Calculated properties

We ran r2SCAN+rVV10 on one adsorbed Al atom on a (110)-oriented W substrate compressed by 3% along both in-plane directions and found that its minimum adatom–W distance in the ground-state adsorption geometry is 2.55 Å, its had at the global-minimum site (zero at the clean surface's outermost atom) is 1.99 Å, its Bader charge q in the most favorable site is 0.90 e and its absolute Hirshfeld spin moment of the adatom at its most stable site is 0.00 μB.